First-principles data

r²SCAN on r²SCAN+rVV10 geometries gives a surface O atom (bonded to Si, and to B of the adsorbate; 0.3 Å below the adsorbate-free surface's top heavy atom) beside the adsorbed product of the step O-H* + BCl3 → O-BCl2* + HCl on α-cristobalite SiO2(101) surface with 4.9 single silanol groups per nm² (θ = 0.61 nm⁻²) (remark: the product may have lower forms) a Bader effective charge of oxygen in the ground state of -1.61 e and a Bader charge on O in the core-hole state, including the charge of the hole of -0.92 e.